{"compound": "strontium peroxide (SrO₂)", "space_group": "#15", "method": "r²SCAN", "magnetic moment [μB/atom]": 0.00}
{"compound": "rhombohedral BFO", "method": "r²SCAN", "magnetic moment [μB/atom]": 0.00, "measured": "BiFeO3 (perovskite): saturation moment per atom 0.01 μB (in a saturating field, 5 K, weak ferromagnetism of canted antiferromagnet, epitaxial film, SQUID magnetometry)"}
{"compound": "Cu₂GeO₅", "space_group": "#15", "method": "r²SCAN", "magnetic moment [μB/atom]": 0.00}
{"compound": "Ga₂Fe₂Ge₃", "space_group": "#129", "method": "r²SCAN", "magnetic moment [μB/atom]": 0.00}
{"compound": "AlAg₂F₆", "space_group": "#48", "method": "r²SCAN", "remark": "the magnetic order is undecided", "magnetic moment [μB/atom]": 0.11}
{"compound": "Ti₃ScMg₂S₈", "space_group": "#166", "method": "r²SCAN", "remark": "the magnetic order is undecided", "magnetic moment [μB/atom]": 0.00}
{"compound": "CuFeVSe4", "space_group": "Imma", "method": "r²SCAN+rVV10", "magnetic moment [μB/atom]": 0.58}
{"compound": "MoCu₂O₅", "space_group": "#12", "method": "r²SCAN", "magnetic moment [μB/atom]": 0.00}
{"compound": "TiKTe₂", "space_group": "#166", "method": "r²SCAN", "remark": "the magnetic order is undecided", "magnetic moment [μB/atom]": 0.00}
{"compound": "RuFeO₄", "space_group": "#30", "method": "r²SCAN", "magnetic moment [μB/atom]": 0.00}
{"compound": "ZnGa2S4", "space_group": "Fd-3m", "method": "r²SCAN", "magnetic moment [μB/atom]": 0.00}
{"compound": "Ga₄ScN₅", "space_group": "#160", "method": "r²SCAN", "magnetic moment [μB/atom]": 0.00}
{"compound": "Y₃SbO₇", "space_group": "#14", "method": "r²SCAN+rVV10", "magnetic moment [μB/atom]": 0.00}
{"compound": "SnAlInO₅", "space_group": "#2", "method": "r²SCAN+rVV10", "magnetic moment [μB/atom]": 0.00}
{"compound": "Os₄CoWSc₂B₂", "space_group": "#127", "method": "GGA-PBEsol", "magnetic moment [μB/atom]": 0.00}
{"compound": "BaY2O4", "space_group": "Fd-3m", "method": "r²SCAN", "magnetic moment [μB/atom]": 0.00}